DFT results

formula & space group & case & functional & result \\
\hline
ordered Ta$_{0.5}$Nb$_{0.5}$N & P-6 & - & DFT (PBE) & cell volume per atom 11.5 Å^3/atom \\
Mg$_6$S$_3$Te$_2$Se(10-10) slab & P31m & 6.4 Å thin film & DFT (PBE) & average distance from each atom to its closest neighbor 2.483 angstrom; slab thickness d between the centres of the outermost atoms 4.956 angstrom; closest atom–atom distance 2.380 angstrom \\